initially bare HfO2(-111) (monoclinic phase), 0.8 O/nm² exchanged, 2 Br in for every O out, in-plane supercell area: 1.31 nm2
functional: RPBE//r2SCAN+rVV10
vacuum-level shift ΔE_vac from the unmodified surface, with the slab-interior potential as reference: 0.41 eV